Computed values

Calculations on Al4NPSb2 (R3m) (at 0.5 GPa) with r²SCAN yield a volume strain ε_V of -0.698 %.
Calculations on GaAl6BAs8 (P-42m) with PET-OMAD-S (machine-learned potential) yield an isotropic shear modulus μ (Hill approximation) of 42.44 GPa, an isotropic Young's modulus in the Voigt–Reuss–Hill (VRH) scheme of 106.5 GPa, a stiffness matrix element C11 of 111.8 GPa, a stiffness matrix element C12 of 54.69 GPa, a stiffness matrix element C13 of 51.29 GPa and a stiffness matrix element C33 of 111.7 GPa.
Calculations on BaSrCr2O6 (P63/mmc) with r²SCAN yield a magnetic moment of 0.0 μ_B/atom.
With GGA-PBEsol, we obtain for CuPtS2 (P-3m1) a heat of formation of -0.1 eV per atom.
Calculations on AuCu9In2 (P3m1) with optB88-vdW yield a N(E) within ~0.4 eV of E_F of 0.341 states/eV per atom.
With PBE0, we obtain for 3C-SiC (F-43m) (+2.4% uniaxial strain along [001]) a computed E_g (direct) of 6.498 eV. As measured, unstrained SiC (3C, F-43m) has a smallest direct gap of 6.0 eV (298 K).
Calculations on an isolated sheet of ordered W0.5Mo0.5S2 (+1% biaxial strain in its plane) with PBE0@PBE yield an electron affinity of 3.7 eV.
With BLYP, we obtain for a sheet of InGaSSe (remark: doubtful) an electron affinity of 4.5 eV.